Simulation summary

* α-cristobalite SiO<sub>2</sub> (101) with silanol number α<sub>OH</sub> = 4.9 nm⁻² (single silanols), O atom (in C5H5MgO3; bonded to C and O; accepting an H bond from O; one of 2 alike) of the adsorbed product of the step O-Mg(C5H5)* + O3 → O-Mg(C5H5O3)* (earlier: MgCp2 binds at O-H and loses Cp as CpH), coverage 0.61 per nm²: PBEsol ΔSCF on r2SCAN+rVV10 geometries (remark: its lab check passed, but had no case like this; the product may have lower forms; less sure, as electrons probably drifted into a level that the hole pulls down) E<sub>B</sub>(O 1s) (adsorbate-free surface E<sub>vac</sub> = 0, calibrated to one experimental line) 538.31 eV, E<sub>B</sub>(O 1s) − E<sub>B</sub>(substrate O 1s) 0.37 eV